Computed values

We ran GGA-PBE on Hf3CN2 in I4/mmm, #139 (remark: without LO-TO splitting) and found that its highest-frequency Γ mode without LO–TO splitting is 563 cm⁻¹. We ran r2SCAN+D3(BJ) on a Lu-for-Hf substitution in 1T-HfTe2 in P-3m1, #164 (doped with 25% lutetium) and found that its length of lattice vector a is 4.013 angstrom, its length of lattice vector c is 6.690 angstrom, its mean dopant–neighbour distance over the 6 closest atoms is 2.961 angstrom and its change in average atomic volume is 1.255 %. We ran DFT-LDA on BSbO4 in I-4, #82 and found that its computed bandgap is 2.71 eV. When Be3Mn in Pm-3m, #221 is calculated with DFT-LDA, the DOS within ~0.2 eV of EF is 0.557 states/eV per atom, the average band velocity magnitude at EF is 2.670 10⁵ m/s, the spin polarization around the Fermi energy is 59.44 % and the maximum site-projected spin moment is 0.818 μB. We ran GGA-PBE on EuLu3Hg2Cd2 in P-4m2, #115 and found that its ρ is 10.50 g/cm^3, its average nearest-neighbor distance ⟨dNN⟩ is 3.191 angstrom, its length of lattice vector a is 5.241 angstrom, its length of lattice vector c is 7.503 angstrom, its average distance from Eu to its 8 nearest neighbors is 3.279 angstrom and its average distance from Lu to its 8 nearest neighbors is 3.205 angstrom. We ran GGA-PBE on the ordered CdS0.75Se0.25 (11-20) surface in P3m1, #156 (t_film = 8.5 Å) and found that its surface energy is 0.28 J m⁻². When the GaBP2 (11-20) surface in P3m1, #156 (t_film = 3.5 Å) is calculated with PBE+D4 (remark: doubtful: it includes the strain energy of another functional's geometry), the surface energy is 0.73 J m⁻². We ran r²SCAN on the PtNi4Al5 (110) surface in P4/mmm, #123 (t_film = 4.1 Å) and found that its work function is 4.90 eV. We ran PBE+D3(BJ) on WMoS2Te2 in Cm, #8 (remark: doubtful) and found that its conduction-band effective mass is 0.48 m0. When an Y-for-Lu substitution in LuCu5 in I-4m2, #119 (-2% biaxial strain in the (001) plane, 1/4 doping) is calculated with GGA-PBEsol, the length of lattice vector a is 4.776 angstrom, the length of lattice vector c is 7.030 angstrom, the mean dopant–neighbour distance over the 16 closest atoms is 2.894 angstrom and the change in average atomic volume is 0.512 %. When an In-for-Sn substitution in ZnSnO3 in R32, #155 (site fraction 1/8) is calculated with DFT-LDA (remark: doubtful: it includes the strain energy of another functional's geometry), the energy of substitution is 1.78 eV. We ran PET-MAD-S 1.6 (machine-learned potential) on ordered Mg5Al1.5In0.5 in Cm, #8 and found that its G_VRH is 24.48 GPa, its Young's modulus (Voigt–Reuss–Hill average) is 62.31 GPa, its maximum phonon frequency at Γ (simulation cell) is 315.9 cm⁻¹, its Hill-averaged Poisson ratio is 0.273, its polycrystalline longitudinal sound velocity is 5.695 km s⁻¹ and its speed of sound (shear waves, polycrystal) is 3.183 km s⁻¹. When a neutral H interstitial in LuFe2 in Fd-3m (24-atom cell) is calculated with GGA-PBEsol, the DOS within ~0.4 eV of EF is 0.850 states/eV per atom, the spin polarization around the Fermi energy is -1.12 %, the net spin magnetic moment per cell is 22.83 μB and the maximum site-projected spin moment is 1.736 μB. We ran r2SCAN+D3(BJ) on Sb substituting for Te (next to 1 Hf and 2 Ti) in HfTiSe2Te2 in Pm (1 in 8) and found that its DOS within ~0.4 eV of EF is 0.284 states/eV per atom. When the CaCl2 (111) surface in Fm-3m, #225 (t_film = 11.5 Å) is calculated with r²SCAN, the average nearest-neighbor distance ⟨dNN⟩ is 2.901 angstrom, the z_max − z_min of the slab's atomic positions is 9.903 angstrom and the smallest interatomic separation is 2.879 angstrom. We ran AM05 on the SnGe2Se3 (11-20) surface in P3m1, #156 (t_film = 8.0 Å) and found that its IP is 4.70 eV.